formula, space group, theory, result
Ca3Pt2Sn7, Cmmm, r2SCAN, permittivity at 633 nm (ε1) -5.9; permittivity at 633 nm (ε2) 18
RbHfSe₂F, P2₁/m, r²SCAN+rVV10 shifted to the HSE06 gap, refractive index at long wavelengths 2.28; electronic permittivity 5.19; refractive index at 589 nm 2.54; birefringence at long wavelengths 0.536; birefringence at 589 nm 0.924; onset of direct absorption at 1 per μm 2.50 eV